Computed values

With DFT-HSE06, we obtain for Ca2MgScAlSiO8 (space group P21/m) a computed least direct gap of 6.48 eV.